- a parallel bilayer of GaSe-type InS on ZrSe2 sliding from AbC AbbA to AbC BccB stacking, sites lettered from the bottom, anions in capitals, strained to a common lattice: r2SCAN+rVV10 (remark: not checked against measurements) interlayer sliding barrier for sliding away from AbC AbbA stacking 22.82 meV per unit cell, interlayer sliding barrier per unit area leaving AbC AbbA stacking 1.802 meV Å⁻², ΔE_s per unit cell, starting from AbC BccB stacking 9.25 meV per unit cell, peak interlayer shear stress (out of AbC AbbA stacking) 379 MPa